First-principles data

When Li2SiS3 (#36) is calculated with r2SCAN+D3(BJ), the calculated smallest direct gap is 3.709 eV. When TaRuSb (F-43m) (+3.6% uniaxial strain along [001], other dimensions held) is calculated with HSE, the calculated smallest direct gap is 2.562 eV. We ran GW (G0W0 from HSE06) on GaBP2 (#115) (+1.6% uniaxial strain along [100], other dimensions held) and found that its calculated smallest direct gap is 1.625 eV. When ordered In0.5Ga0.25Al0.25P (#156) (at 8 GPa) is calculated with DD-r2SCANH, the calculated smallest direct gap is 1.968 eV.